Simulation summary

compound, system, functional, remark, "core-level O 1s binding energy (from the vacuum level of the adsorbate-free surface, calibrated to one measured line) [eV]", core-level O 1s binding-energy shift (relative to the substrate's own line) [eV]
clean m-HfO2(-111), "surface O atom (bonded to 2 Hf, and to Si of the adsorbate; level with the adsorbate-free surface's top heavy atom) beside intact adsorbed SiH4, coverage 0.76 per nm²", PBEsol ΔSCF on r²SCAN+rVV10 geometries, "its lab check passed, but had no case like this; at best metastable, as a reacted form is lower", 535.52, -0.13